When Cs₇TlPd₄I₂₄ (I4̄2m) is calculated with HSEsol, the computed band gap is 1.37 eV.
We ran r2SCAN with spin-orbit coupling on PbGe₃Se₄ (Pm) and found that its band gap with spin-orbit coupling in r2SCAN is 0.67 eV.